Simulation summary

C15 RbBi2 was studied in r²SCAN, where its ρ equals 7.49 g cm⁻³, its energy relative to competing phases equals -33 meV per atom, its cohesive energy equals 2.12 eV atom⁻¹ and its DOS(EF) equals 0.41 per eV per atom. Within r2SCAN+U, CuMn2(PO4)3 (#2) is found to have a ρ of 3.66 g cm⁻³ and an energy relative to competing phases of 50 meV per atom. Within r²SCAN, Sr2Cu6P5 (I4/mmm) is found to have a ρ of 5.76 g cm⁻³, an energy relative to competing phases of 12 meV per atom, a cohesive energy of 3.91 eV atom⁻¹ and a DOS(EF) of 0.19 per eV per atom. LiGaH4 (#63) was studied in r²SCAN, where its ρ equals 1.99 g cm⁻³, its energy relative to competing phases equals 15 meV per atom and its cohesive energy equals 2.44 eV atom⁻¹. Within r2SCAN+rVV10, AgCuZnGeTe4 (#82) is found to have a ρ of 5.99 g cm⁻³, an energy relative to competing phases of 24 meV per atom and a cohesive energy of 3.04 eV atom⁻¹. CaGeTe2 (#6) was studied in r2SCAN+rVV10, where its ρ equals 5.01 g cm⁻³, its energy relative to competing phases equals 47 meV per atom and its cohesive energy equals 3.77 eV atom⁻¹. ZrSiPo (#129) was studied in r2SCAN+rVV10, where its ρ equals 7.56 g cm⁻³, its energy relative to competing phases equals -4 meV per atom, its cohesive energy equals 5.12 eV atom⁻¹ and its DOS(EF) equals 0.25 per eV per atom. Ti3Se4 (#35) was studied in r²SCAN, where its ρ equals 5.28 g cm⁻³, its energy relative to competing phases equals 81 meV per atom, its cohesive energy equals 4.74 eV atom⁻¹ and its DOS(EF) equals 0.12 per eV per atom. Within r²SCAN, Rb6AlSb3 (#11) is found to have a ρ of 3.67 g cm⁻³, an energy relative to competing phases of -28 meV per atom and a cohesive energy of 2.14 eV atom⁻¹. Within r²SCAN, L12 TiPt3 is found to have a ρ of 17.44 g cm⁻³, an energy relative to competing phases of -63 meV per atom, a cohesive energy of 6.33 eV atom⁻¹ and a DOS(EF) of 0.25 per eV per atom. Within r²SCAN, FeRh2Cd (#123) is found to have a ρ of 10.48 g cm⁻³, an energy relative to competing phases of 0 meV per atom, a cohesive energy of 4.39 eV atom⁻¹ and a DOS(EF) of 0.28 per eV per atom. CrVO4-III was studied in r2SCAN+U, where its ρ equals 4.01 g cm⁻³ and its energy relative to competing phases equals -6 meV per atom. LaAsTe (#62) was studied in r2SCAN+D4, where its ρ equals 6.62 g cm⁻³ and its energy relative to competing phases equals -52 meV per atom. Na5Ca2Al(PO4)4 (#9) was studied in r²SCAN, where its ρ equals 2.85 g cm⁻³, its energy relative to competing phases equals 3 meV per atom and its cohesive energy equals 5.32 eV atom⁻¹. Within r²SCAN, SrO2 (#139) is found to have a ρ of 4.76 g cm⁻³ and a cohesive energy of 4.58 eV atom⁻¹. Experiment gives it a density of 4.78 g/cm³ (tetragonal, 298 K). Within r²SCAN, ordered Sr0.5Ca0.5H2 (#11) is found to have a ρ of 2.74 g cm⁻³, an energy relative to competing phases of 12 meV per atom and a cohesive energy of 2.86 eV atom⁻¹.